First-principles data

We ran HSE on orthorhombic NaBaSn (Imm2) and found that its theoretical band gap is 0.16 eV. We ran r2SCAN+rVV10 on Na3CuSe2 (R-3c) and found that its energy of formation is -0.96 eV/atom. When interstitial S in Bi2ZrO5 (Pnma) is calculated with the study of a defect (r2SCAN, against HSE06's band edges), the defect's formation energy in mid-gap, under the growth that favours it is 4.04 eV and the interstitial's formation energy in mid-gap, from its element is 3.10 eV. We ran r2SCANh on monoclinic La12Bi3PaO28 (C2/m) and found that its theoretical band gap is 2.96 eV.